compound & symmetry & system & method & remark & result \\
\hline
CaGeO₃ perovskite & #62 & Cr at the Ge position, sublattice concentration 1/8 & DD-RSH-CAM & - & theoretical widest gap near the Fermi level 4.395 eV; theoretical gap between filled and empty levels 4.395 eV; net spin moment of the cell 2 μB; largest spin moment on one atom 1.847 μB \\
barium calcium ruthenium oxide Ba₂CaRuO₆ & #225 & (110) facet, d_slab = 5.9 Å & HSE06 hybrid DFT & not the ground state & largest spin moment on one atom 1.087 μB \\
hafnium nickel aluminum antimonide Hf₂Ni₂AlSb & #43 & - & vdW-DF3-opt2 & - & theoretical widest gap near the Fermi level 0.491 eV; theoretical gap between filled and empty levels 0.491 eV \\
KRbI₂O₆ & #6 & - & HSE06 hybrid DFT & - & theoretical widest gap near the Fermi level 3.964 eV; theoretical gap between filled and empty levels 3.964 eV \\
Mo₂NbS₂Se₄ & #8 & freestanding sheet, 2-layer-thick film & DFT-LDA & - & density of states within about 0.2 eV of the Fermi level 0.461 states/eV per atom \\
Cd₅SSe₃Te & #160 & - & Stillinger-Weber (force field) & - & lowest optical phonon at the zone centre (negative if imaginary) 38.25 cm⁻¹ \\
Ta4GeSi & P4/mcc & - & HSE06 hybrid DFT & - & density of states within about 0.4 eV of the Fermi level 0.446 states/eV per atom \\
delafossite PdCoO2 & R-3m & Fe substituting for Pd, 1 in 7 & r2SCAN+rVV10 & doubtful: the run may have ended in a false, metastable or unconverged electronic or spin state & density of states within about 0.4 eV of the Fermi level 0.198 states/eV per atom; spin polarisation near the Fermi level -12.73 %; net spin moment of the cell 3.581 μB; largest spin moment on one atom 3.386 μB \\